DFT-PBEsol run on RbK2WS4 (space group I-42m) finished: D(E) averaged from about 0.4 eV below to about 0.4 eV above EF = 0.530 states/eV per atom, highest Γ-point phonon frequency of the simulation cell = 426.8 cm-1
SOGGA11 run on V3Zn6Al2Ga (space group C2/m, No. 12), (001) plane strained biaxially by -2.25% finished: D(E) averaged from about 0.4 eV below to about 0.4 eV above EF = 0.434 states/eV per atom, energy difference ΔE with respect to the unstrained lattice = 11.77 meV atom⁻¹, mean in-plane normal stress in the tension-positive convention = -5.698 GPa
DFT-HSE06 run on HfZr2Ti3Al6 (space group C2/m, No. 12) finished: D(E) averaged from about 0.4 eV below to about 0.4 eV above EF = 0.585 states/eV per atom, highest Γ-point phonon frequency of the simulation cell = 312.1 cm-1, mixing energy relative to HfTiAl2 and ZrTiAl2 in the P4/mmm structure = 0.199 meV atom⁻¹
HISS run on HfNbMoN3 (space group P312, No. 149) finished: D(E) averaged from about 0.4 eV below to about 0.4 eV above EF = 0.126 states/eV per atom
HISS run on Mo4Ag (space group P-1, No. 2) finished: D(E) averaged from about 0.4 eV below to about 0.4 eV above EF = 0.674 states/eV per atom
SCAN run on TaRu (space group Cmmm, No. 65) finished: D(E) averaged from about 0.4 eV below to about 0.4 eV above EF = 0.739 states/eV per atom
r2SCAN+SOC run on AgHgSc2Au4Si4 (space group Imm2, No. 44) finished: D(E) averaged from about 0.4 eV below to about 0.4 eV above EF = 0.342 states/eV per atom, mixing energy relative to HgScAu2Si2 and AgScAu2Si2 in the P-6m2 structure = 10.71 meV atom⁻¹
DFT-HSE06 run on Ti6AlInN2 (space group Fm-3m, No. 225) finished: D(E) averaged from about 0.4 eV below to about 0.4 eV above EF = 0.758 states/eV per atom, highest Γ-point phonon frequency of the simulation cell = 609.5 cm-1, mixing energy relative to Ti3InN and Ti3AlN in the Pm-3m structure = 8.475 meV atom⁻¹
LDA (VWN) run on Cd3HgSb4As4 (space group R3m, No. 160) finished: D(E) averaged from about 0.4 eV below to about 0.4 eV above EF = 0.390 states/eV per atom
HSE12s run on WRu (space group P-1) finished: D(E) averaged from about 0.4 eV below to about 0.4 eV above EF = 0.573 states/eV per atom
DFT-r2SCAN run on WC-type VN (space group P-6m2) finished: D(E) averaged from about 0.4 eV below to about 0.4 eV above EF = 0.203 states/eV per atom, polycrystalline shear modulus in the Voigt-Reuss-Hill approximation = 277.4 GPa, Hill Young's modulus EH = 660.7 GPa, elastic stiffness coefficient c11 = 668.0 GPa, elastic stiffness coefficient c12 = 200.8 GPa, elastic stiffness coefficient c13 = 132.6 GPa [measured: VN (NaCl type, Fm-3m): shear modulus 142 GPa; VN (cubic, Fm-3m): Young's modulus 380 GPa (298 K)]
r2SCAN+rVV10 run on CaZrSb2 (space group Cm, No. 8) finished: D(E) averaged from about 0.4 eV below to about 0.4 eV above EF = 0.292 states/eV per atom
AM05 run on L12 TiIr3 (space group Pm-3m) finished: D(E) averaged from about 0.4 eV below to about 0.4 eV above EF = 0.731 states/eV per atom
DFT-PBEsol run on Ba2Zn2SiPb (space group Amm2) finished: D(E) averaged from about 0.4 eV below to about 0.4 eV above EF = 0.426 states/eV per atom
DFT (LDA) run on TlSe-type InGaSe2 (space group I4/mcm) finished: D(E) averaged from about 0.4 eV below to about 0.4 eV above EF = 0.115 states/eV per atom
DFT (LDA) run on CdGaBiTe2Se2 (space group C2) finished: D(E) averaged from about 0.4 eV below to about 0.4 eV above EF = 0.293 states/eV per atom
DFT-PBEsol run on Hf3ZrPd8 (space group Immm, No. 71) finished: D(E) averaged from about 0.4 eV below to about 0.4 eV above EF = 0.551 states/eV per atom, highest Γ-point phonon frequency of the simulation cell = 195.3 cm-1, mixing energy relative to HfPd2 and ZrPd2 in the I4/mmm structure = -0.071 meV atom⁻¹
DFT-r2SCAN run on LuScIn4S8 (space group C2/m), -1% biaxial strain in the (010) plane finished: D(E) averaged from about 0.4 eV below to about 0.4 eV above EF = 0.383 states/eV per atom, energy difference ΔE with respect to the unstrained lattice = 1.104 meV atom⁻¹, mean in-plane normal stress in the tension-positive convention = -0.752 GPa
LAK run on MgInGa4S8 (space group F-43m, No. 216), -1% strain applied along the [111] axis finished: D(E) averaged from about 0.4 eV below to about 0.4 eV above EF = 0.180 states/eV per atom
DFT-PBEsol run on Mg3W2N6 (space group I4/mmm, No. 139) finished: D(E) averaged from about 0.4 eV below to about 0.4 eV above EF = 0.077 states/eV per atom
OFR2 run on Ru4Ni2Al3Ga3 (space group I4/mmm, No. 139) finished: D(E) averaged from about 0.4 eV below to about 0.4 eV above EF = 0.576 states/eV per atom, mixing energy relative to Ru2NiAl3 and Ru2NiGa3 in the P4/mmm structure = -0.037 meV atom⁻¹
DFT-HSE06 run on Y6Cd2AlIn3 (space group I4mm, No. 107) finished: D(E) averaged from about 0.4 eV below to about 0.4 eV above EF = 0.473 states/eV per atom
DFT-HSE06 run on LaPt3Al2 (space group P6/mmm) (remark: doubtful) finished: D(E) averaged from about 0.4 eV below to about 0.4 eV above EF = 0.346 states/eV per atom
AM05 run on Fe2SnSi3 (space group I4mm, No. 107) finished: D(E) averaged from about 0.4 eV below to about 0.4 eV above EF = 0.561 states/eV per atom, spin polarization near the Fermi level = 17.90 %, largest local magnetic moment (spin contribution) = 0.253 μ_B
SCAN run on CrHfAs2 (space group P-3m1), -2% biaxial strain in the (0001) plane finished: D(E) averaged from about 0.4 eV below to about 0.4 eV above EF = 0.380 states/eV per atom, largest local magnetic moment (spin contribution) = 3.228 μ_B
optB88-vdW run on Ti2Nb2SeS (space group Imma, No. 74), shear strain of +3.38% between the [010] and [001] directions finished: D(E) averaged from about 0.4 eV below to about 0.4 eV above EF = 0.683 states/eV per atom, energy difference ΔE with respect to the unstrained lattice = 1.817 meV atom⁻¹, shear stress component = 0.916 GPa
DFT-r2SCAN run on CdGdPtGe2 (space group F222, No. 22) finished: D(E) averaged from about 0.4 eV below to about 0.4 eV above EF = 0.244 states/eV per atom, spin polarization near the Fermi level = -9.01 %, largest local magnetic moment (spin contribution) = 7.130 μ_B
DFT-PBEsol run on Ga7NAs6 (space group R3m, No. 160), lattice parameters set to In7NAs6 values finished: D(E) averaged from about 0.4 eV below to about 0.4 eV above EF = 0.124 states/eV per atom
DFT-PBEsol run on TaMoC2 (space group P-6), on the lattice of TaNbC2 finished: D(E) averaged from about 0.4 eV below to about 0.4 eV above EF = 0.401 states/eV per atom
AM05 run on Mn2NiPt9 (space group P-3m1), +0.8% biaxial strain in the (0001) plane finished: D(E) averaged from about 0.4 eV below to about 0.4 eV above EF = 1.115 states/eV per atom, spin polarization near the Fermi level = 0.55 %, largest local magnetic moment (spin contribution) = 3.662 μ_B
DFT-PBEsol run on ScMnNi2 (space group P4/mmm, No. 123) (remark: doubtful: it relaxed to a cell whose proportions differ from the given one's by over 8%) finished: D(E) averaged from about 0.4 eV below to about 0.4 eV above EF = 0.679 states/eV per atom, spin polarization near the Fermi level = -64.55 %, highest Γ-point phonon frequency of the simulation cell = 294.4 cm-1, largest local magnetic moment (spin contribution) = 3.308 μ_B
DFT-PBEsol run on Ti4CoNi7 (space group P2/m, No. 10) finished: D(E) averaged from about 0.4 eV below to about 0.4 eV above EF = 1.305 states/eV per atom, polycrystalline shear modulus in the Voigt-Reuss-Hill approximation = 105.6 GPa, Hill Young's modulus EH = 270.9 GPa, highest Γ-point phonon frequency of the simulation cell = 419.2 cm-1, Poisson's ratio from the Hill-averaged bulk and shear moduli = 0.283, longitudinal sound velocity vl (polycrystalline) = 6.774 km/s